Computed values

With DFT (r2SCAN), we obtain for monoclinic RhCr2NaO8 [C2/m] a b-axis hole mass mh,b of 0.96 mₑ and a valence-band hole effective mass at an angle of 4° to c of 12 mₑ.
With r2SCAN+rVV10, we obtain for monoclinic C6H3ClN2O5 [P21] a b-axis hole mass mh,b of 0.84 mₑ and a [101] hole mass of 3.1 mₑ.